First-principles data

r2SCAN+rVV10 predicts that orthorhombic Sr2BiFeS5 [Pnma, No. 62] has a shear modulus of elasticity of 23 GPa and an elastic modulus of 57 GPa.

HSE gives monoclinic Hg3W2O9 [P21/m, No. 11] a calculated bandgap energy of 3.5 eV.

GGA-PBEsol predicts that orthorhombic ordered W0.5Mo0.5 [Cmmm, No. 65] has a formation energy of 0.0 eV per atom.

r²SCAN predicts that the (017) surface of orthorhombic Y3Ni4P4 [Immm, No. 71] (remark: on (017), N next to Y, H to Ni and Y) has a r2SCAN activation energy for dissociation of adsorbed NH3 of 0.87 eV, an adsorption energy ΔE_ads of NH3 dissociated into neighboring fragments, calculated with r2SCAN of -1.18 eV and a r2SCAN transition-state energy for NH3 dissociation of -0.223 eV.

HSE predicts that cubic Ba2LuSbO6 [Fm-3m, No. 225] has a calculated bandgap energy of 5.4 eV.

HSE06+D3 predicts that defect chalcopyrite CdAl2Te4 has a calculated bandgap energy of 2.5 eV.

r²SCAN gives orthorhombic La2Al3 [Cmce, No. 64] a density of 4.65 g/cm^3, an energy above the lowest-energy combination of other phases of 40 meV/atom, an atomization energy per atom of 4.20 eV per atom and a N(EF) of 0.69 per eV per atom.

r²SCAN gives matlockite-type BaIF [P4/nmm] a formation energy of -3.2 eV per atom.

r²SCAN gives tetragonal Cu5S4 [I-42m, No. 121] an average volume per atom of 16 Å³/atom.

r2SCAN+rVV10 predicts that LaMgPdSi2 [I-4m2] has an elongation of the Wulff shape of 1, an equilibrium morphology flatness of 1.019, a percentage of total facet area from the dominant form in the equilibrium morphology of 30 %, a weighted surface energy of the Wulff shape of 1.45 J m⁻², a formation energy ΔEf for a 5 nm crystallite of -0.585 eV per atom and a particle sphericity from the Wulff construction of 0.96.

r²SCAN gives the (10-2) surface of monoclinic AgPdO2 [P2/m, No. 10] an E_surf of 1.1 J m⁻².

r²SCAN predicts that LiRhGa2 [Fm-3m] has a magnetic moment per atom of 0.0 μB per atom.

the study of adsorption in HSE06 (starting from r2SCAN+rVV10's structures) predicts that the (110) surface of tetragonal Ba3ZnON2 [P4/mmm, No. 123] has an E_ads of CO (HSE06) of -2.29 eV.

r²SCAN predicts that tetragonal V3Te2 [I4/mmm, No. 139] (remark: the magnetic order is undecided) has a magnetic moment per atom of 0.3 μB per atom.

r2SCAN+rVV10 predicts that cubic ordered Mg0.75Hg0.25S [P-43m, No. 215] has a density of 3.59 g/cm^3, an energy above the lowest-energy combination of other phases of 57 meV/atom and an atomization energy per atom of 3.59 eV per atom.

r²SCAN predicts that a neutral niobium vacancy in monoclinic double perovskite Sr2YNbO6 (niobium chemical potential at its upper limit) has an E_f of 16.8 eV.

RPBE gives the (10-10) surface of D019 Fe3Ga [P63/mmc] a ΔE_O (RPBE) of -0.10 eV, a ΔE_C (RPBE) of 1.65 eV and a difference in energy of adsorption (C minus O) at the GGA-RPBE level of 1.749 eV.

r²SCAN predicts that cubic Rb2MgZnF6 [Fm-3m, No. 225] has a shear modulus of elasticity of 44 GPa and an elastic modulus of 112 GPa.

HSE gives La24Al7MoO48 [Cm] a calculated bandgap energy of 1.8 eV.

r2SCAN+rVV10 predicts that the (011) surface of triclinic Y12Si5S28 [P1, No. 1] has an E_surf of 0.8 J m⁻².

r2SCAN+rVV10 gives Cu2BeSnS4 [I-42m] a bulk elastic modulus of 86 GPa.

r²SCAN gives hexagonal Ti5AgSn3 [P63/mcm, No. 193] an average volume per atom of 19 Å³/atom.

RPBE predicts that the (102) surface of tetragonal ordered ZnTe0.75Se0.25 [I-42m, No. 121] (remark: relaxed again to a volume 9% larger than its try's) has a ΔE_C (RPBE) of 5.00 eV.

evGW0 predicts that monoclinic Bi2W3O10(TeO3)2 [C2/c, No. 15] has a calculated bandgap energy of 4.8 eV.

r2SCAN+rVV10 predicts that magnesium in an interstitial position in rhombohedral ordered Hg0.2Cd0.8S [R3m, No. 160] has a change in total cell magnetisation on addition of one magnesium atom of 0.00 μ_B.

r²SCAN gives cubic BaSrZrSnO6 [F-43m, No. 216] a density of 6.23 g/cm^3, an energy above the lowest-energy combination of other phases of 20 meV/atom and an atomization energy per atom of 5.99 eV per atom.

r²SCAN predicts that trigonal HfZr2N2 [P-3m1, No. 164] has a bulk elastic modulus of 197 GPa.

r2SCAN+rVV10 predicts that 6H-RbMgCl3 [P63/mmc, No. 194] has a density of 2.87 g/cm^3, an energy above the lowest-energy combination of other phases of -10 meV/atom and an atomization energy per atom of 3.62 eV per atom. Experiment gives it a density of 2.77 g/cm³ (6H, single crystal).

r2SCAN+rVV10 predicts that rhombohedral Tl2GeTeO6 [R3, No. 146] has a bulk elastic modulus of 42 GPa.

r²SCAN predicts that monoclinic AlTaO4 [C2/m, No. 12] has a self-trapping energy EST of a hole of 0.708 eV and a depth of the hole polaron level of 2.07 eV.

r²SCAN predicts that monoclinic Hf2TiN2 [C2/m, No. 12] has a bulk elastic modulus of 218 GPa.

GGA-PBEsol predicts that triclinic ScZr8Nb7C16 [P-1, No. 2] has a magnetic moment per atom of 0.0 μB per atom.